- Li<sub>2</sub>PbNP [P4/mmm, #123]: RPBE bulk modulus 57 GPa
- MgHf<sub>2</sub>O<sub>5</sub> [Cmcm, #63]: SevenNet-0 (machine-learned potential) bulk modulus 141 GPa